rev-vdW-DF2//r2SCAN+rVV10 gives (cyclopentadienyl)tris(dimethylamido)hafnium adsorbed on a full inhibitor layer of 1,2,4-triazole (bound by triazole → C2H3N3*; 3.8 per nm²) on clean Ru(0001) (1.57 nm² supercell) (remark: not checked against measurements) a molecular adsorption energy (negative if bound) of -0.76 eV.
r2SCAN+rVV10 gives HfCl4 adsorbed on a full inhibitor layer of butylphosphonic acid (bound by BuPO3H2 → PC4H10O3* + ½ H2; 5.4 per nm²) on bare Cu(111) (1.48 nm² cell) (remark: not checked against measurements) a molecular adsorption energy (negative if bound) of -0.32 eV.
optB88-vdW//r2SCAN+rVV10 predicts that methoxytrimethylsilane adsorbed on amorphous HfO₂ with 6.7 OH/nm² (1.19 nm² supercell) (remark: not checked against measurements; one patch of a glass that a learned potential made) has a molecular adsorption energy (negative if bound) of -1.32 eV.
optB88-vdW//r2SCAN+rVV10 predicts that W(CO)6 adsorbed on amorphous Si3N4 with 4.3 NH2 and 4.3 NH per nm² (1.16 nm² cell) (remark: not checked against measurements; one patch of a glass that a learned potential made; the slab has a lower form) has a molecular adsorption energy (negative if bound) of -0.68 eV.